Calculated properties

## triclinic CsH₅P₂O₈ [No. 2], (100) in-plane biaxial strain of -1.5%
DFT-r2SCAN results
a-axis lattice constant: 6.843 angstrom
lattice constant b: 7.670 angstrom
cell length c: 8.022 angstrom
density: 2.863 g cm⁻³
mean NN distance: 1.321 angstrom
shortest H nearest-neighbour distance: 0.971 angstrom

## cubic ReU₃O₁₂ [No. 229]
DFT-PBEsol results
a-axis lattice constant: 8.106 angstrom
density: 6.812 g cm⁻³
mean NN distance: 1.976 angstrom

## GeAs2Te4 [R-3m], +2% uniaxial strain along [11-20]
rev-vdW-DF2 results
a-axis lattice constant: 4.135 angstrom
cell length c: 39.22 angstrom
density: 6.215 g cm⁻³
mean NN distance: 2.902 angstrom
shortest As nearest-neighbour distance: 2.855 angstrom
distance from As to its farthest first-shell neighbor: 3.028 angstrom
expt.: unstrained GeAs2Te4 (trigonal, R-3m): a = 4.083, c = 40.38 Å, density 6.26 g/cm³ (X-ray density)

## TaVAl6 [Cmmm]
DFT-r2SCAN results
a-axis lattice constant: 5.364 angstrom
lattice constant b: 16.08 angstrom
cell length c: 8.380 angstrom
density: 5.429 g cm⁻³
mean NN distance: 2.661 angstrom
shortest V nearest-neighbour distance: 2.631 angstrom